Computed values

Formula & Space group & System & Theory & Remark & Result \\
\hline
CsV$_2$Br$_6$ & P$\bar{3}$1m, trigonal & - & hybrid DFT (HSE06) & - & calculated E$_g$ (direct) 1.14 eV \\
hexagonal yttrium oxide sulfide & P$\bar{3}$m1, trigonal & - & DFT (r2SCAN) & - & compression modulus 127 GPa \\
Na$_2$LaCu$_2$Te$_4$ & C2/m, monoclinic & - & r²SCAN+rVV10 & - & shear modulus 9 GPa; modulus of elasticity 25 GPa \\
Cu$_2$Al$_2$Te$_3$S & C2, monoclinic & - & hybrid DFT (HSE06) & - & calculated E$_g$ (direct) 2.05 eV; bandgap calculated with spin–orbit coupling (SOC) 1.92 eV \\
TiGe$_{11}$N$_{16}$ & Pm, monoclinic & (101) surface & DFT (r2SCAN) & may be polar & surface energy σ 1.60 J/m^2 \\
Zn4SeS3 & R3m & - & r²SCAN+rVV10 & - & ρ 4.51 g/cm3; E$_{compound}$ − E$_{competing}$ phases 9 meV atom⁻¹; atomization energy per atom 3.26 eV atom⁻¹ \\
Y$_6$Pd$_2$C & C2/m, monoclinic & - & hybrid DFT (HSE06) & - & ΔE$_f$ -0.55 eV atom⁻¹ \\
La$_3$ZnSi$_3$ & Imm2, orthorhombic & - & DFT (r2SCAN) & - & compression modulus 72 GPa \\